Calculated properties

HfNb2Mo (Immm) / DFT-r2SCAN (remark: metallic, and in good metals electrons carry most of the heat) / electronic thermal conductivity by Wiedemann Franz at 300 K: 33 W/(m K) / bulk over shear modulus: 2.92 / longitudinal sound speed: 4.82 km/s / transverse sound speed: 2.34 km/s / mean sound speed: 2.63 km/s / Debye temperature: 297 K / minimum lattice thermal conductivity: 0.76 W/(m K)